Simulation summary

Crystal, Space group, System, Theory, Remark, Result
"vacant N site close to the coherent, pseudomorphic Al₀.₅Ga₀.₅N/GaN(0001) interface", -, "d = 1.0 Å into Al₀.₅Ga₀.₅N from interface 1, (0001) Ga-face of GaN abutting Al₀.₅Ga₀.₅N, NN: 1 Al + 3 Ga", TASK, one site in one model; the same calculation in HSE06 missed its lab check, thermodynamic charge transition level ε(+1/0) referenced to the GaN valence band maximum 2.78 eV; thermodynamic charge transition level ε(0/-1) referenced to the GaN valence band maximum 2.92 eV
bare Mo(110) vs. hydroxylated monoclinic ZrO₂(1̄11) (4.5 bridging OH nm⁻²), -, "initial uptake of MoO2Cl2 after the inhibitor butanal (100 Pa; a full layer wherever it stays), 10 Pa precursor partial pressure", transition-state theory on optB88-vdW//r²SCAN+rVV10 (no better than guessing on published processes), "r2SCAN+rVV10 missed its lab check on sticking probabilities; first steps on ideal surfaces, not a film's selectivity; the limits are for a further step that takes 1 s or no time; this approach missed its lab check on selectivity; uptake on Mo(110) is rough; uptake on ZrO2 is rough", lower bound on the orders of magnitude by which uptake is faster on Mo(110) than on ZrO₂ at 550 °C -11.2; upper end of the range of log10(rate on Mo(110) / rate on ZrO₂) for uptake at 550 °C -9.0
Si, -, potassium on a lattice site, DFT-r2SCAN, "this charge state isn't settled; may be far off, from a poor partition", Bader charge on K for defect charge state q = +2 0.74 e; Bader charge on K for defect charge state q = +1 0.72 e
gas-phase dissociation Rh(MeCp)(C2H4)2 → Rh(MeCp)(C2H4) + C2H4, -, -, B2GP-PLYP-D3(BJ)//ωB97X-D3(BJ), not checked against measurements, bond dissociation energy (BDE) at 0 K 1.83 eV
B2 RhBe, -, -, PBEsol + Boltzmann transport, the same calculation in r2SCAN missed its lab check, "phonon-limited electron mean free path at 295 K, calculated as ρλ divided by the phonon-limited resistivity 8.80 nm; λe (current-weighted, T = 295 K) 9.55 nm"
splitting of chemisorbed SiBr₃CH₃ into adsorbed SiBr₂CH₃ and a bromine adatom on Si-terminated Mo₃Si(110), -, -, harmonic transition-state theory on RPBE//rev-vdW-DF2, DFT didn't follow the whole path, "log₁₀(k_−1/s⁻¹), reverse step, per site with θ = 1 for each reacting adsorbate, T = 300 °C 0.1; log10 of the reaction probability per incident gas molecule at 300 °C -11.4"
β-Si3N4, P63/m, "Os on Si's site, in its lowest form at each charge", DD-r²SCAN, not checked against measurements, "relaxation volume for q = -1, EF at the VBM 7.9 Å³; charge-state -1 relaxation volume, Fermi level pinned to the conduction band edge 5.6 Å³"
reactant complex of the gas-phase ligand exchange Si(CH3)3(N(CH3)2) + AlH3 → SiH(CH3)2(N(CH3)2) + AlH2(CH3), -, total electron spin 0, PW6B95-D3(BJ)//ωB97X-D3(BJ), not checked against measurements, relative enthalpy at 298 K (vs. separated reactants) -126.1 kJ/mol
H/Ge(111), -, "reaction H* + H* → H2(g) (recombinative desorption) at two neighbouring top atoms (Ge-H and Ge-H), 1.25 nm² surface cell", HSE06-D3(BJ)//r²SCAN+rVV10, r2SCAN+rVV10 missed its lab check on barriers, "forward reaction barrier, Ea,fwd 1.86 eV; reverse barrier from the adsorbed products 0.19 eV"
bare Cu(100), -, "etch step CH3F(g) → CH3 (on 2 Cu) + F (on 2 Cu) (CH3F breaking its C-F bond), 1.01 nm² cell", r²SCAN+rVV10, not checked against measurements, reaction barrier with respect to the adsorbed reactant 1.13 eV; TS energy relative to separated reactants 0.82 eV; barrier height for the reverse reaction 1.96 eV; overall barrier (largest rise from any state to a later one) 1.13 eV
gas-phase reaction SiMe3(NC4H8) + NH3 → SiMe2(NH2)(NC4H8) + CH4, -, NC4H8: pyrrolidino, ωB97M-V//PBE0-D3(BJ), -, enthalpy of reaction at 298 K -64.3 kJ/mol; ΔG_rxn at 298 K and 1 bar -63 kJ/mol; ΔG_rxn at 500 K and 1 bar -62 kJ/mol; ΔG_rxn at 700 K and 1 bar -61 kJ/mol
WC, "P6̄m2, #187", "random substitution of carbon by chlorine, 11.8 defects per 100 lattice sites, i.e. 24% of the C sublattice", DFT-PBEsol, -, N(EF) 0.39 states/(eV atom)
gaseous Sb(tBu)Cl2, -, -, PBE0-D3(BJ), -, distance from the central Sb to the ligand C atom 2.187 Å; distance from the central Sb to the ligand Cl atom 2.354 Å; IAO atomic charge at the Sb center 0.92 e; Bader charge of the central Sb atom 1.37 e
"loss of one H atom from adsorbed CHCHC(O)CHCHC to the Mo(110) surface, leaving CCHCHC(O)CHC* and H*", -, -, RPBE//rev-vdW-DF2, -, forward activation barrier from the adsorbed reactant 0.78 eV
"fluorinated α-Al2O3(0001), with 10.2 F per nm²", -, "reaction Al(NMe2)2* + F* + Ga(NMe2)3(g) → Al(NMe2)3* + GaF(NMe2)2(g) at a top Al atom (originally bonded to 3 F and 3 O), in a rebuilt form of the surface, 1.37 nm² cell", ωB97M-V//r²SCAN+rVV10, "not checked against measurements; a state may be metastable; the starting site has a lower form; the surface has many rebuilt forms, and lower ones may exist", energy of reaction for ligand uptake 0.55 eV
one V atom on free-standing pristine monolayer 1H-MoSe2, -, -, HSE06+rVV10 on r²SCAN+rVV10 geometries, not checked against measurements; the top is a crossing of two electronic states; a trap on the path costs more to leave; assumes that the spin changes freely, through-sheet diffusion barrier from where the atom lands 1.27 eV
amorphous InGaZnO4 of low density (4.75 g/cm³), -, "Zn atom (neighbours O at 1.92, 1.97, 2.00 and 2.00 Å; nearest metal Zn at 3.17 Å; 3.14 Å from the defect) at an O vacancy holding one H (charge 0; as H on metal; the missing O was bonded to 2 In and 1 Ga; nearest metals Ga at 1.8 Å, In at 2.0 Å, In at 3.0 Å, Zn at 3.1 Å and In at 3.8 Å)", DFT-r2SCAN, not checked against measurements; a learned potential made the glass; the isotropic part lacks core polarization; this form is never the stable one in HSE06, isotropic value of the ⁶⁷Zn hyperfine A tensor 6.8 MHz; ⁶⁷Zn hyperfine tensor eigenvalue closest to zero 5.4 MHz; intermediate-magnitude principal value of the ⁶⁷Zn hyperfine tensor 6.4 MHz; largest-magnitude principal value of the ⁶⁷Zn hyperfine tensor 8.5 MHz
C2H2 adsorbed on Ni/Si-terminated NiSi(111) precovered with 13.0 Si per nm², -, 1.16 nm² cell, rev-vdW-DF2, this method missed its lab check on clean surfaces, "energy of adsorption (negative = exothermic) -2.58 eV; E_ads − E_ads(clean surface), positive if weaker 0.23 eV"
bare Ru(0001) surface, -, "bis(ethylcyclopentadienyl)ruthenium adsorbed on a full inhibitor layer of butylamine (bound by BuNH2 → C4H10N* + ½ H2; 2.5 per nm²), 1.57 nm² supercell", optB88-vdW//r²SCAN+rVV10, not checked against measurements, "adsorption energy of the intact molecule, negative when bound -1.04 eV"
Mo(N(CH3)2)4(NH2) adsorbed on Mo/N-terminated β-Mo2N(001), -, -, rev-vdW-DF2, -, Bader charge on the adsorbate (net) -1.07 e; work function shift on adsorption at 1 adsorbate per 1.62 nm² -0.78 eV; harmonic ν_max of the adsorbate 3437 cm⁻¹
reaction Rh(EtCp)(cod)(g) + 9/4 (CH3)3CNH2(g) → Rh(s) + 87/8 C2H4(g) + 9/4 HCN(g), -, "cod: 1,5-cyclooctadiene", optB88-vdW//rev-vdW-DF2, "this method missed its lab check, putting depositions too far uphill", "reaction energy without zero-point or thermal corrections 11.31 eV; reaction free energy ΔG(T = 200 °C, pi = 1 bar for each gas) 2.23 eV; reaction free energy ΔG(T = 300 °C, pi = 1 bar for each gas) 0.55 eV; reaction free energy ΔG(T = 400 °C, pi = 1 bar for each gas) -1.11 eV"
free-standing 2H-MoTe₂ monolayer containing Cr_Mo beside V_Te, -, -, r²SCAN+rVV10 + spin-orbit coupling, such values missed their lab check, double acceptor level (-/2-) above Ev 1.17 eV; double acceptor level (-/2-) below Ec -0.13 eV; position of the -1/-2 defect transition level relative to E_vac -3.77 eV
gaseous WMe5, -, name: pentamethyltungsten, ωB97M-V//ωB97X-D3(BJ), -, W 5d contribution to the hole orbital after ionisation without geometry relaxation 87 %; H 1s contribution to the hole orbital after ionisation without geometry relaxation 10 %; r_rms of the orbital vacated on vertical ionisation 1.5 Å
Sr-substituted polar orthorhombic Hf₀.₇₅Zr₀.₂₅O₂ with Sr on 6.25% of cation sites and 3.12% of the O sites vacant to compensate it, -, "σ = 0, Hf₂₃Zr₇Sr₂O₆₂ SQS (one configuration), monodomain, direction 1 = longest axis, direction 3 = +P defined from the fluorite structure", DFT-r2SCAN, not checked against measurements, "piezoelectric strain coefficient d33 -1.8 pm/V; piezoelectric strain coefficient d31 -2.4 pm/V; piezoelectric strain coefficient d32 -3.3 pm/V; piezoelectric strain coefficient d15 -4.7 pm/V; piezoelectric strain coefficient d24 5.5 pm/V; effective thin-film piezoelectric constant d33,f, clamped in plane, along c -3.61 pm/V"
amorphous SiO2 with 4.1 OH per nm², -, "C atom (in C7H18NSi, which has no bond to the surface; bonded to 2 H and 2 C; one of 2 alike) of reacted trimethyl(pyrrolidino)silane (turned into C7H18NSi (with H from the slab, with no bond to the surface)), coverage 0.69 per nm²", HSE06 ΔSCF on r²SCAN+rVV10 geometries, "its lab check passed, but had no case like this; one small patch, and a learned potential made the glass; the surface is metastable, as it has a lower form; other products may be lower", "C 1s binding energy (referenced to the vacuum level of the adsorbate-free surface, calibrated to one measured line) 290.62 eV"
a free-standing (100) film of 6 cation layers cut from antipolar orthorhombic (Pbca) HfO2, -, "indexed on a 10.0 × 5.2 × 5.0 Å cell, with 4 H2O taken up on each face per 26 Å² cell", r²SCAN+rVV10, not checked against measurements, "in-plane surface stress τ in the direction of the 5.04 Å cell vector (positive in tension) -2.96 N/m; surface stress f⊥ (perpendicular to the 5.04 Å cell edge, positive for tension) -2.30 N/m; abs. shear surface stress (along the 5.04 Å cell axis) 0.00 N/m"
P21/c monoclinic phase of ZrO₂ with Si dopants occupying 18.8% of cation sites, -, "zero pressure, one Zr₂₆Si₆O₆₄ SQS", DFT (LDA), not checked against measurements; a more distorted form of the stress-free monoclinic phase is lower, ⟨ε∞⟩ 5.03
amorphous indium-zinc oxide (1:2 In:Zn), -, "Zn atom (neighbours O at 1.90, 1.91, 1.99 and 2.06 Å; nearest metal Zn at 2.87 Å; 4.37 Å from the defect) at an O vacancy (charge +1; the missing O was bonded to 1 In and 2 Zn; nearest metals Zn at 1.9 Å, In at 2.0 Å, Zn at 2.9 Å, Zn at 3.3 Å and Zn at 3.4 Å)", DFT-r2SCAN, a learned potential made the glass; it may ionize in a larger cell; this form is never the stable one in HSE06, local s spin magnetization inside the PAW sphere 0.003 electrons; atomic p spin population (PAW sphere) 0.003 electrons; nd↑ − nd↓ in the atom's PAW sphere 0.003 electrons
P-4m2 Si₃Ge with 4.17% P substitution on the Si sublattice (1.5×10²¹ cm⁻³), -, "ordered alloy, periodic array of neutral dopants, site beside 4 Si, at the undoped r2SCAN lattice, site symmetry -42m, no spin-orbit coupling", HSE06 on r²SCAN geometries, "not checked against measurements; another form is close in energy, and other methods may prefer it", band velocity renormalization v/v_undoped at the Fermi surface (corrected for Brillouin-zone folding) 0.98; unfolded-band spectral weight at kF 96 %; P-derived fraction of the band at the Fermi level EF 5.0 %; percentage contribution of the replaced atom to the undoped band at the Fermi level 2.1 %
the gas-phase dissociative electron attachment e⁻ + LaCl2(OMe) → LaCl(OMe)⁻ + Cl, -, -, PBE0-D3(BJ)//ωB97X-D3(BJ), not checked against measurements, thermochemical threshold at 0 K 4.41 eV
InAl7N8, Cm, "W on In's site, an ordered alloy, with chemical potentials relative to the elements of -1.09 eV for W and 0 eV for In", r²SCAN with HSE06 band edges, not checked against measurements, energy of formation for net charge +2 with the electron chemical potential at the VBM -2.46 eV; energy of formation for net charge +1 with the electron chemical potential at the VBM -0.10 eV; energy of formation for net charge 0 with the electron chemical potential at the VBM 3.74 eV; energy of formation for net charge -1 with the electron chemical potential at the VBM 8.21 eV; formation energy (EF = Eg/2) 2.07 eV
N_O defect in a-In-Ga-Zn-O with a cation ratio of In:Ga:Zn = 5:1:3, -, "O site, originally CN = 3 with r(O–Zn) = 1.91, 1.99 Å and r(O–In) = 2.25 Å, EC − EF = 0, w.r.t. ½N₂ and ½O₂", DD-PBE0, "a learned potential made the glass; not checked against measurements, and a related check on crystals missed; one site in one model", "E_form, charge state +1 5.14 eV; E_form, charge state -1 3.72 eV"